Simulation summary

Compound, Symmetry, Functional, Calculated least direct gap [eV], Calculated band gap with spin-orbit coupling [eV]
Pb2TiO4, P42/mbc, DFT-HSE06, 2.79, 2.57